{"formula": "gaseous SbCl2(NEt2)⁺", "case": "doublet, cation of: dichloro(diethylamido)antimony", "xc": "ωB97X-D3(BJ)", "remark": "the ion is at best metastable", "max. Hirshfeld spin on any one Cl atom": 0.03, "Hirshfeld α − β electron population on the N(CH₂CH₃)₂ ligand": 0.96}
{"formula": "gaseous GaCl2(hmds)⁻", "case": "doublet, anion of: (bis(trimethylsilyl)amido)dichlorogallium", "xc": "ωB97X-D3(BJ)", "max. Hirshfeld spin on any one Cl atom": 0.10, "Hirshfeld spin population on the bis(trimethylsilyl)amido ligand": 0.15}
{"formula": "gaseous MoCl5(hmds)⁻", "case": "doublet, anion of: (bis(trimethylsilyl)amido)pentachloromolybdenum", "xc": "ωB97X-D3(BJ)", "max. Hirshfeld spin on any one Cl atom": 0.05, "Hirshfeld spin population on the bis(trimethylsilyl)amido ligand": -0.05}